DFT results

crystal, system, theory, remark, ¹¹⁵In quadrupole coupling C_Q (eQV_zz/h) [MHz]
amorphous In-Ga-Zn oxide (In:Ga:Zn = 2:1:1), "In atom (bonded to 5 O; 3.13 Å from the defect) at interstitial H (charge +1; as a hydroxyl; nearest metals In at 2.5 Å, Ga at 2.7 Å, In at 2.7 Å, In at 2.8 Å and In at 3.1 Å)", LAK on r2SCAN geometries, "such values missed their lab check, which had only other elements; a learned potential made the glass", -231